Simulation summary

With LAK, we obtain for Cd8Te6SeS (F-43m, no. 216) a volume of 35.1 Å^3/atom. With r2SCAN+rVV10, we obtain for RuCuAl4 (I422) an electronic density of states near the Fermi level (within about 0.4 eV) of 0.457 states/eV per atom.